Within r2SCAN+rVV10, the reaction O-H* + MoCp2H2 → O-MoH2(C5H5)* + CpH (MoCp2H2 = bis(cyclopentadienyl)dihydridomolybdenum) at a full inhibitor layer of acetylacetone (enol) (bound by Hacac + OH* → C5H7O2* + H2O; 3.6 per nm²), less one molecule per cell, on OH-terminated amorphous Al$_{2}$O$_{3}$ (7.2 OH nm⁻²) (1.11 nm² cell) (remark: an unconfirmed saddle; one patch of a glass that a learned potential made; the slab has a lower form) is found to have a Bader net atomic charge of the reacting O at the saddle point of -1.31 e, a Bader net atomic charge of the reacting H at the saddle point of 0.35 e, a Bader net atomic charge of the reacting Mo at the saddle point of 1.62 e and a Bader net atomic charge of the reacting C at the saddle point of -0.16 e.

Within r2SCAN+rVV10, the reaction C3H9Si* + H2 → C3H10Si + H* at a full inhibitor layer of (diethylamino)trimethylsilane (bound by SiMe3(NEt2) + H* → SiC3H9* + C4H11N; 2.8 per nm²) on OH-terminated amorphous SiO$_{2}$ (4.1 OH nm⁻²) (1.45 nm² cell) (remark: one patch of a glass that a learned potential made; the slab has a lower form) is found to have a Bader net atomic charge of the reacting O at the saddle point of -1.55 e and a Bader net atomic charge of the reacting Si at the saddle point of 2.95 e.

The reaction O-H* + SiMe2(nBu)(NMe2) → O-SiMe2(nBu)* + HNMe2 (SiMe2(nBu)(NMe2) = butyl(dimethylamino)dimethylsilane) on OH-terminated amorphous HfO$_{2}$ (6.7 OH nm⁻²) (1.19 nm² cell) was studied in r2SCAN+rVV10 (remark: one patch of a glass that a learned potential made), where its Bader net atomic charge of the reacting O at the saddle point equals -1.36 e, its Bader net atomic charge of the reacting H at the saddle point equals 0.49 e, its Bader net atomic charge of the reacting Si at the saddle point equals 2.92 e and its Bader net atomic charge of the reacting N at the saddle point equals -1.32 e.